a-InGaZnO4 (low density, 5.24 g/cc), O atom (bonded to 1 In, 1 Ga and 1 Zn at 1.80 to 2.17 Å) (the lower in coupling of 2 such), pristine, quenched model 6 by r2SCAN (remark: such values missed their lab check; a learned potential made the glass; the sign means little, as η is near 1) => ¹⁷O quadrupole coupling constant (C_Q) 4.34 MHz, EFG asymmetry parameter η 0.96